Calculated properties

Compound  Case  Theory  Remark  Segregation energy from a substitutional site in bulk Cu (negative if bound) (most stable site) [eV]
nickel at the Σ9 (114)[1$\bar{1}$0] symmetric tilt grain boundary in fcc copper  one solute atom per 1.08 nm²  r²SCAN  this method missed its lab check  0.01